Simulation summary

At the DFT (LDA) level, the (110) surface of Ta5Rh4Pt (space group P4/mmm) (6.0 Å film) shows a near-Fermi-level density of states (DOS, window half-width ≈ 0.2 eV) of 0.957 states/eV per atom. At the DFT-r2SCAN level, the (110) antifluorite Mg2Ge surface (space group Fm-3m, #225) (6.7 Å thick) shows a conduction band minimum below the vacuum level of 4.03 eV.